Calculated properties

| crystal | space group | method | result |
|---|---|---|---|
| CuAl2VN4 | Pmn21 | DFT-HSE06 | calculated least direct gap 2.24 eV |
| Ag2VO2(AsO4) | P-1 | DFT-HSE06 | calculated least direct gap 2.94 eV; calculated band gap with spin-orbit coupling 2.86 eV |